Calculated properties

We ran PET-OMAD-S (machine-learned potential) on Al3 Hf1 Pd4 in R-3m and found that its bulk modulus is 156 GPa. When Cu1 Ge1 V2 in Ama2 is calculated with SevenNet-0 (machine-learned potential), the bulk modulus is 149 GPa. When Au4 Ga3 La1 in P4/mmm is calculated with PET-OMAD-S (machine-learned potential), the bulk modulus is 97 GPa. When Ge1 Sb3 Zn4 in Pm-3m (on the lattice of Au4GeSb3) is calculated with GAM, the bulk modulus is 28 GPa. We ran DFT (PBEsol) on Au2 In1 Sc3 in P4/mmm and found that its bulk modulus is 98 GPa. When As4 Hg1 In4 S1 in R3m is calculated with MACE-MPA-0+D3(BJ) (machine-learned potential), the bulk modulus is 55 GPa. When Co1 Pt7 in Fm-3m is calculated with DFT (PBEsol), the bulk modulus is 277 GPa. We ran DFT (PBEsol) on Ga1 Ge1 Y1 in P63/mmc and found that its bulk modulus is 80 GPa. When Pd4 Ta1 in I4/m is calculated with MACE-MPA-0 (machine-learned potential), the bulk modulus is 191 GPa. We ran DFT (r2SCAN) on Y2S2Se in Immm and found that its bulk modulus is 55 GPa. We ran MACE-MPA-0 (machine-learned potential) on Ca5 Sn1 Tl4 in P4/mmm and found that its bulk modulus is 30 GPa. We ran hybrid DFT (HSE06) on ReSTe in F-43m and found that its bulk modulus is 83 GPa. We ran DFT (r2SCAN) on Bi1 Zr1 in P213 and found that its bulk modulus is 97 GPa. We ran PET-MAD-S 1.6 (machine-learned potential) on Cs2 F6 Pd1 in Fm-3m and found that its bulk modulus is 18 GPa. When Ta3Ru3AgAl in Pmm2 is calculated with PET-MAD-S 1.6 (machine-learned potential), the bulk modulus is 189 GPa. When Br1 I1 Na2 in R-3m is calculated with SevenNet-l3i5 (machine-learned potential), the bulk modulus is 17 GPa. We ran r2SCAN+D3(BJ) on Hf2 Pt1 S6 in P-3m1 and found that its bulk modulus is 44 GPa. We ran hybrid DFT (HSE06) on Al10 Cu2 Nb1 Ta1 Ti2 in I4/mmm and found that its bulk modulus is 121 GPa. When MgAl2Te4 in Ama2 is calculated with MACE-MPA-0 (machine-learned potential), the bulk modulus is 29 GPa. We ran DFT (PBEsol) on Ba2 Mo1 O6 Ti1 in Fm-3m and found that its bulk modulus is 186 GPa. We ran MACE-MPA-0 (machine-learned potential) on Cd1 Ni2 in Pnma and found that its bulk modulus is 120 GPa. We ran SevenNet-0 (machine-learned potential) on Al4 Co1 Cu2 Pt1 in P4mm and found that its bulk modulus is 138 GPa. We ran vdW-DF-cx on Ca1 S3 Sn1 in Pm-3m (at 12 GPa) and found that its bulk modulus is 109 GPa. When MnIr4Ge6 in I-42m (on the lattice of MnCo4Ge6) is calculated with DFT (PBEsol), the bulk modulus is 372 GPa. When Cu4Cd3PbBi4 in P-43m is calculated with PET-OMAD-S (machine-learned potential), the bulk modulus is 64 GPa. We ran DFT (r2SCAN) on Au3Cu7 in C2/m and found that its bulk modulus is 160 GPa. We ran DFT (PBEsol) on C4 Cr2 Ta1 Zr1 in P2/m (on the lattice of Cr2TaNbC4) and found that its bulk modulus is 298 GPa. When Co8 Ta1 Ti1 W2 in P3m1 is calculated with PET-OMat-S (machine-learned potential), the bulk modulus is 218 GPa. We ran rev-vdW-DF2 on PtN2O2 in R-3m and found that its bulk modulus is 42 GPa. When Al1 Ir2 Sc2 in Immm is calculated with DFT (r2SCAN), the bulk modulus is 154 GPa. We ran SevenNet-l3i5 (machine-learned potential) on Ca3 N2 Ni1 O1 in P4/mmm (remark: not the ground state) and found that its bulk modulus is 81 GPa. When C3 Ta2 W2 in C2/m is calculated with hybrid DFT (HSE06), the bulk modulus is 329 GPa.